crystalline Os3(CO)9Se2, molecular crystal, space group P-1, 2 formula units per primitive cell
functional: rev-vdW-DF2
mean Os–C bond distance: 1.910 Å
mean Os–Se bond distance: 2.551 Å
mean ligand-bridged Os–Os distance: 2.882 Å
shortest intermolecular oxygen–carbon contact distance: 3.09 Å
shortest intermolecular selenium–oxygen contact distance: 3.30 Å
shortest O···O contact between neighboring molecules: 3.03 Å

solid Os(C16H20) (C16H20 has SMILES CC(C)(c1ccc[cH-]1)C(C)(C)c1ccc[cH-]1), molecular crystal, space group P21/c, 12 formula units per primitive cell, hypothetical packing copied from the Ru analogue
functional: rev-vdW-DF2
mean Os–C bond distance: 2.185 Å
shortest intermolecular carbon–hydrogen contact distance: 2.60 Å
shortest H···H contact between neighboring molecules: 2.08 Å
shortest C···C contact between neighboring molecules: 3.33 Å
shortest intermolecular osmium–carbon contact distance: 4.09 Å